| Crystal | Space group | Method | E_mix (ref. ZnNbF₆ and ZnTaF₆, both Fm3̄m) [meV per atom] |
|---|---|---|---|
| Nb₂TaZn₃F₁₈ | Immm | r²SCAN | -7.488 |